First-principles data

DFT-r2SCAN run on Ni5Zn2Sb (I4/mmm) finished: states at Fermi level with spin-orbit coupling = 0.52 per eV per atom
DFT-r2SCAN run on Ca2PdSn6 (Amm2) finished: states at Fermi level with spin-orbit coupling = 0.38 per eV per atom
DFT-r2SCAN run on Fe5Co6Ir (Cmmm) finished: states at Fermi level with spin-orbit coupling = 0.56 per eV per atom, cohesive energy with spin-orbit coupling = 4.93 eV/atom
DFT-r2SCAN run on Sm3Os4Ge13 (Pm-3n) finished: states at Fermi level with spin-orbit coupling = 0.43 per eV per atom